| Compound | System | Functional | Remark | Thermochemical reaction threshold ΔE(0 K) [eV] |
|---|---|---|---|---|
| gas-phase dissociative electron attachment e⁻ + SnEt3Cl → SnEt2Cl⁻ + C2H5 | - | r2SCAN-D4//ωB97X-D3(BJ) | not checked against measurements | 0.21 |
| GeF₃(OH₂)⁺ + F + 2e⁻ channel in electron ionization of gaseous GeF₄(OH₂) | - | ωB97M-V//ωB97X-D3(BJ) | not checked against measurements | 12.90 |
| gas-phase dissociative ionization e⁻ + GeCl2(PMe3) → GeCl2 + PMe3⁺ + 2 e⁻ | - | ωB97M-V//ωB97X-D3(BJ) | not checked against measurements | 8.86 |
| gas-phase ion-pair dissociation e⁻ + HSCH₂CH₂SH → HSCH₂CH₂S⁺ (rearranged) + H⁻ + e⁻ | parent molecule: 1,2-ethanedithiol | CCSD(T)//ωB97X-D3(BJ) | not checked against measurements | 9.69 |
| the gas-phase ion-pair formation e⁻ + InO2 → InO⁺ (as loosely held pieces) + O⁻ + e⁻ | - | CCSD(T)//ωB97X-D3(BJ) | not checked against measurements | 9.89 |
| the gas-phase dissociative electron attachment e⁻ + SbFCl → SbF⁻ + Cl | - | ωB97M-V//ωB97X-D3(BJ) | not checked against measurements | 2.03 |
| electron-attachment-induced CF₃ loss from gas-phase SnH₃(CF₃) giving SnH₃⁻ | - | B2GP-PLYP-D3(BJ)//ωB97X-D3(BJ) | not checked against measurements | 0.99 |
| S(O)H⁺ + H + 2e⁻ channel in electron ionization of gaseous S(O)H₂ | - | B2GP-PLYP-D3(BJ)//ωB97X-D3(BJ) | not checked against measurements | 12.31 |
| the gas-phase ion-pair formation e⁻ + MoSF → MoS⁺ + F⁻ + e⁻ | - | ωB97M-V//ωB97X-D3(BJ) | not checked against measurements | 9.66 |
| electron-induced dipolar dissociation of gaseous SiH₃Cl into Cl⁻ and SiH₃⁺ | - | B2GP-PLYP-D3(BJ)//ωB97X-D3(BJ) | not checked against measurements | 9.08 |
| gas-phase electron-impact dissociative ionization e + MgF(OH) → MgF⁺ + OH + 2e | - | r2SCAN-D4//ωB97X-D3(BJ) | not checked against measurements | 12.33 |
| gas-phase dipolar dissociation e⁻ + HfF₂(NH₃) → HfF₂⁻ + NH₃⁺ + e⁻ | - | CCSD(T)//ωB97X-D3(BJ) | not checked against measurements; the spin-orbit correction may lower a closed shell slightly too much | 10.21 |
| gas-phase EI fragmentation pathway SeCl₄ + e⁻ → SeCl₃ + Cl⁺ + 2e⁻ | - | ωB97M-V//ωB97X-D3(BJ) | not checked against measurements | 14.83 |
| electron-induced dipolar dissociation of gaseous SiH(OH)₂ into H⁻ and Si(OH)₂⁺ | - | B2GP-PLYP-D3(BJ)//ωB97X-D3(BJ) | not checked against measurements | 10.19 |
| gas-phase ion-pair formation e⁻ + GeH2(NH2) → GeH2⁺ (as loosely held pieces) + NH2⁻ + e⁻ | - | ωB97M-V//ωB97X-D3(BJ) | not checked against measurements | 10.55 |
| gas-phase dissociative ionization e⁻ + ZnEt(tBu) → Zn(tBu)⁺ + C2H5 + 2 e⁻ | - | PBE0-D3(BJ)//ωB97X-D3(BJ) | not checked against measurements | 9.10 |
| the gas-phase dissociative electron attachment e⁻ + ZrCl3Br → ZrCl2Br⁻ + Cl | - | r2SCAN-D4//ωB97X-D3(BJ) | not checked against measurements; a ground state's spin is unsure | 3.60 |
| ionizing electron–molecule collision e + Hf(NCO) → NCO + Hf⁺ + 2e in the gas phase | - | ωB97M-V//ωB97X-D3(BJ) | not checked against measurements; spin-contaminated; an atom's spin-orbit lowering may be too small | 11.69 |
| PCl₃⁺ + Cl + 2e⁻ channel in electron ionization of gaseous PCl₄ | - | B2GP-PLYP-D3(BJ)//ωB97X-D3(BJ) | not checked against measurements | 10.60 |
| Br⁻ production by DEA to gas-phase PBr₂ with PBr as the neutral fragment | - | ωB97M-V//ωB97X-D3(BJ) | not checked against measurements | -0.57 |
| gas-phase dissociative electron attachment e⁻ + Ga(allyl)3 → Ga(allyl)2⁻ + allyl | - | B2GP-PLYP-D3(BJ)//ωB97X-D3(BJ) | not checked against measurements | 0.89 |
| gas-phase dissociative electron attachment e⁻ + ZrCl3(OtBu) → ZrCl3 + OtBu⁻ | - | ωB97M-V//ωB97X-D3(BJ) | not checked against measurements | 3.36 |
| the gas-phase dissociative electron attachment e⁻ + ZrH2Cl2 → ZrH2Cl⁻ + Cl | - | PBE0-D3(BJ)//ωB97X-D3(BJ) | not checked against measurements; a ground state's spin is unsure | 4.06 |
| gas-phase ion-pair formation e⁻ + WCl5(NHMe2) → WCl4(NHMe2)⁺ + Cl⁻ + e⁻ | - | B2GP-PLYP-D3(BJ)//ωB97X-D3(BJ) | not checked against measurements | 6.62 |